Calculated properties

ordered SiAs0.5P0.5, two-dimensional crystal, -2% biaxial strain in its plane
functional: HSE06@PBE
electron affinity: 3.42 eV